Calculated properties

r²SCAN gives X2-scandium oxyorthosilicate in C2/c, monoclinic (T/K = 600) a lattice thermal conductivity along the a axis within a single 100 nm grain of 2.5 W/m-K, a lattice contribution to the thermal conductivity along b within one grain of size 100 nm of 2.1 W/m-K and a lattice thermal conductivity along the c axis within a single 100 nm grain of 2.2 W/m-K.
r²SCAN predicts that KNa2AuO2 in Pnnm (at 300 K) has a lattice thermal conductivity along the a axis within a single 100 nm grain of 1.9 W/m-K, a lattice contribution to the thermal conductivity along b within one grain of size 100 nm of 1.6 W/m-K and a lattice thermal conductivity along the c axis within a single 100 nm grain of 2.0 W/m-K.
r²SCAN gives orthorhombic germanium(II) oxide in P212121, orthorhombic (T/K = 300) a lattice thermal conductivity along the a axis within a single 100 nm grain of 2.1 W/m-K, a lattice contribution to the thermal conductivity along b within one grain of size 100 nm of 1.9 W/m-K and a lattice thermal conductivity along the c axis within a single 100 nm grain of 2.1 W/m-K.
r²SCAN gives triclinic Li4WO5 in P-1, triclinic (T/K = 300) a lattice thermal conductivity along the a axis within a single 100 nm grain of 2.3 W/m-K, a lattice contribution to the thermal conductivity along b within one grain of size 100 nm of 1.7 W/m-K and a lattice thermal conductivity along the c axis within a single 100 nm grain of 2.0 W/m-K.
r2SCAN+U gives triclinic MgFeF6 in P-1, triclinic (T/K = 300) a lattice thermal conductivity along the a axis within a single 100 nm grain of 3.8 W/m-K, a lattice contribution to the thermal conductivity along b within one grain of size 100 nm of 3.2 W/m-K and a lattice thermal conductivity along the c axis within a single 100 nm grain of 4.5 W/m-K.
r²SCAN gives LaInO3 in P21/m (at 600 K) a lattice thermal conductivity along the a axis within a single 100 nm grain of 2.3 W/m-K, a lattice contribution to the thermal conductivity along b within one grain of size 100 nm of 3.3 W/m-K and a lattice thermal conductivity along the c axis within a single 100 nm grain of 1.4 W/m-K.
r2SCAN+rVV10 gives monoclinic La4N2Te2S in C2/m, monoclinic (T/K = 600) a lattice thermal conductivity along the a axis within a single 100 nm grain of 1.2 W/m-K, a lattice contribution to the thermal conductivity along b within one grain of size 100 nm of 2.3 W/m-K and a lattice thermal conductivity along the c axis within a single 100 nm grain of 0.95 W/m-K.
r2SCAN+U predicts that Co2(AsO4)Cl in P21/m (at 600 K) has a lattice thermal conductivity along the a axis within a single 100 nm grain of 1.8 W/m-K, a lattice contribution to the thermal conductivity along b within one grain of size 100 nm of 2.1 W/m-K and a lattice thermal conductivity along the c axis within a single 100 nm grain of 1.2 W/m-K.
r2SCAN+rVV10 gives rhombohedral TlSmSe2 in R-3m, rhombohedral (T/K = 300) a lattice thermal conductivity along the a axis within a single 100 nm grain of 1.4 W/m-K, a lattice contribution to the thermal conductivity along b within one grain of size 100 nm of 1.4 W/m-K and a lattice thermal conductivity along the c axis within a single 100 nm grain of 0.80 W/m-K.
r²SCAN gives monoclinic KSmP2S6 in P21, monoclinic (T/K = 300) a lattice thermal conductivity along the a axis within a single 100 nm grain of 0.98 W/m-K, a lattice contribution to the thermal conductivity along b within one grain of size 100 nm of 0.98 W/m-K and a lattice thermal conductivity along the c axis within a single 100 nm grain of 0.42 W/m-K.
r2SCAN+rVV10 gives trigonal germanium monosulfide in P3m1, trigonal (T/K = 300) a lattice thermal conductivity along the a axis within a single 100 nm grain of 8.9 W/m-K, a lattice contribution to the thermal conductivity along b within one grain of size 100 nm of 8.9 W/m-K and a lattice thermal conductivity along the c axis within a single 100 nm grain of 2.1 W/m-K.
r²SCAN gives monoclinic RbLa2NbO6 in C2/m, monoclinic (T/K = 300) a lattice thermal conductivity along the a axis within a single 100 nm grain of 2.4 W/m-K, a lattice contribution to the thermal conductivity along b within one grain of size 100 nm of 3.0 W/m-K and a lattice thermal conductivity along the c axis within a single 100 nm grain of 1.9 W/m-K.